First-principles data

Compound & Symmetry & Functional & Total magnetic moment per atom [μ_B/atom] \\
\hline
strontium magnesium fluoride (Sr$_{2}$MgF$_{6}$) & P-3m1, No. 164 & HSE06 & 0.00 \\
P$_{2}$O$_{2}$F$_{4}$ & P1, No. 1 & r²SCAN+D4 & 0.00 \\